Simulation summary

According to HSE06 hybrid DFT, a phosphorus atom occupying a silicon lattice site in low quartz (SiO2) (charge 0, spin 1/2, about C2 symmetry, nucleus: O with 1 Si at 1.62 Å and 1 P at 1.67 Å, 1.67 Å from the atom with the most spin, mean of 2 alike) (remark: this charge is never the stable one) has a l = 1 component of the spin population in the atom's PAW sphere of 0.132 electrons. According to HSE06 hybrid DFT, a magnesium atom occupying a hafnium lattice site in monoclinic HfO2 [P21/c, monoclinic] (charge -1, spin 1/2, about C1 symmetry, nucleus: O with 3 Hf at 2.03 to 2.16 Å, 2.82 Å from the atom with the most spin) (remark: this charge is never the stable one) has a l = 1 component of the spin population in the atom's PAW sphere of 0.033 electrons. According to HSE06 hybrid DFT, an oxygen atom occupying a nitrogen lattice site neighboring a nitrogen vacancy in beta-Si3N4 (charge -1, spin 1/2, on the N site with 3 Si at a mean 1.73 Å and the N site with 3 Si at a mean 1.74 Å, about Cs symmetry, nucleus: N with 3 Si at 1.72 to 1.90 Å, 1.9 Å from the atom with the most spin, mean of 2 alike) has a l = 1 component of the spin population in the atom's PAW sphere of 0.018 electrons. According to HSE06 hybrid DFT, C on Al's site in alpha-Al2O3 [R-3c] (charge 0, spin 1/2, about C3 symmetry, nucleus: O with 4 Al at 1.85 to 2.00 Å, 3.86 Å from the atom with the most spin, mean of 3 alike) has a l = 1 component of the spin population in the atom's PAW sphere of 0.003 electrons.